Calculated properties

We ran r²SCAN on tetragonal VCoRu2 [P4/mmm] and found that its Weiss temperature is 192 K. We ran a learned potential on a-Ge6Sb23Te22.7Se48.3 and found that its average number of nearest neighbors per atom is 2.496. When monoclinic Zn2GeSiN4 [P21] is calculated with r²SCAN (remark: signs depend on the cell's orientation), the Pockels tensor component r52 is -0.06 pm/V and the Pockels tensor component r32 is -0.06 pm/V. We ran r²SCAN on orthorhombic UNiSi [Pnma] and found that its V_zz at the Ni nucleus is 2.04 ×10²¹ V/m², its quadrupole asymmetry parameter for nickel is 0.37, its size of the Ni NMR quadrupolar coupling C_Q is 7.99 MHz, its maximum nickel nuclear quadrupole resonance (NQR) frequency is 4.08 MHz, its V_zz at the Si nucleus is 1.08 ×10²¹ V/m² and its quadrupole asymmetry parameter for silicon is 0.46.